r2SCAN+rVV10 predicts that the reaction Ga(C2H5)2* → GaC2H5* + H* + C2H4(g) (β-hydride elimination; the group's β H atom goes to a surface Ga atom that is three or more bonds from its site) at two bonded surface atoms (Ga-H and As-Ga(C2H5)2) on otherwise clean GaAs(110) (1.35 nm² cell) has a H-Ga distance in the product between the atoms that were meant to bond of 2.04 Å.